With MACE-MPA-0 (machine-learned potential), we obtain for intermetallic FeAu₇ (space group Fm3̄m) a G_VRH of 19.91 GPa, an aggregate Young's modulus Y (VRH) of 56.71 GPa, a single-crystal elastic constant C11 of 140.4 GPa, a single-crystal elastic constant C12 of 116.5 GPa, a single-crystal elastic constant C44 of 28.10 GPa and an isotropic Poisson ratio (VRH) of 0.424.
With MACE-MPA-0 (machine-learned potential), we obtain for WPd8 (space group I4/mmm) a G_VRH of 68.29 GPa, an aggregate Young's modulus Y (VRH) of 182.0 GPa, a single-crystal elastic constant C11 of 287.3 GPa, a single-crystal elastic constant C12 of 96.78 GPa, a single-crystal elastic constant C13 of 155.6 GPa and a single-crystal elastic constant C33 of 236.5 GPa.
With DFT-PBEsol, we obtain for Mg6SnO8 (space group Fm-3m) a G_VRH of 94.88 GPa, an aggregate Young's modulus Y (VRH) of 230.1 GPa, a single-crystal elastic constant C11 of 229.2 GPa, a single-crystal elastic constant C12 of 85.62 GPa and a single-crystal elastic constant C44 of 114.3 GPa.
Calculations on intermetallic AuAg₂Bi₄ (space group C2/m) with PET-OMAD-S (machine-learned potential) yield a G_VRH of 12.63 GPa, an aggregate Young's modulus Y (VRH) of 35.63 GPa, an isotropic Poisson ratio (VRH) of 0.411, a longitudinal acoustic velocity (polycrystalline average) of 2.673 km/s, a polycrystalline transverse sound velocity of 1.040 km/s and a θD from the mean sound velocity of 119.5 K.
With DFT-r2SCAN, we obtain for Cs₂GeCl₅Br (space group I4mm) a G_VRH of 6.68 GPa, an aggregate Young's modulus Y (VRH) of 16.97 GPa, a single-crystal elastic constant C11 of 22.79 GPa, a single-crystal elastic constant C12 of 5.90 GPa and a single-crystal elastic constant C13 of 9.05 GPa.
With EAM (force field), we obtain for Pt3AgCu4 (space group P2/m) a G_VRH of 50.40 GPa, an aggregate Young's modulus Y (VRH) of 137.2 GPa, an isotropic Poisson ratio (VRH) of 0.362, a longitudinal acoustic velocity (polycrystalline average) of 3.937 km/s, a polycrystalline transverse sound velocity of 1.833 km/s and a θD from the mean sound velocity of 260.6 K.
With optPBE-vdW, we obtain for caesium hexafluorouranate(V) (space group R3̄) a G_VRH of 7.75 GPa, an aggregate Young's modulus Y (VRH) of 20.16 GPa, a single-crystal elastic constant C11 of 38.44 GPa, a single-crystal elastic constant C12 of 12.21 GPa, a single-crystal elastic constant C13 of 3.57 GPa and a single-crystal elastic constant C33 of 36.49 GPa.
With EAM (force field), we obtain for Fe12NiPd3 (space group Pm-3m) a G_VRH of 68.01 GPa, an aggregate Young's modulus Y (VRH) of 180.9 GPa, a single-crystal elastic constant C11 of 224.7 GPa, a single-crystal elastic constant C12 of 153.9 GPa, a single-crystal elastic constant C44 of 105.1 GPa and an isotropic Poisson ratio (VRH) of 0.330.
Calculations on Sn₂MnSe₃S₃ (space group Cm) with rVV10 yield a G_VRH of 17.36 GPa, an aggregate Young's modulus Y (VRH) of 44.69 GPa, a largest local magnetic moment (spin contribution) of 2.964 μ_B and an isotropic Poisson ratio (VRH) of 0.287.
With PET-OMat-S (machine-learned potential), we obtain for the yttrium manganese cobalt silicide Y₂Mn₃CoSi₄ (space group P4̄m2) a G_VRH of 72.03 GPa, an aggregate Young's modulus Y (VRH) of 181.2 GPa, a single-crystal elastic constant C11 of 201.8 GPa, a single-crystal elastic constant C12 of 94.31 GPa, a single-crystal elastic constant C13 of 88.52 GPa and a single-crystal elastic constant C33 of 178.8 GPa.
Calculations on InGaBi2 (space group Ama2) with MACE-MPA-0 (machine-learned potential) yield a G_VRH of 12.23 GPa, an aggregate Young's modulus Y (VRH) of 32.74 GPa, a highest Γ-point phonon frequency of the simulation cell of 164.9 cm^-1, an energy difference ΔE with respect to the I4̄2d ordered configuration of 4.207 meV per atom, an isotropic Poisson ratio (VRH) of 0.338 and a longitudinal acoustic velocity (polycrystalline average) of 2.674 km/s.
With PET-OMat-S (machine-learned potential), we obtain for intermetallic Ta₄Co₅ (space group I4/mmm) a G_VRH of 81.32 GPa, an aggregate Young's modulus Y (VRH) of 217.1 GPa, a single-crystal elastic constant C11 of 298.5 GPa, a single-crystal elastic constant C12 of 197.6 GPa, a single-crystal elastic constant C13 of 177.5 GPa and a single-crystal elastic constant C33 of 276.2 GPa.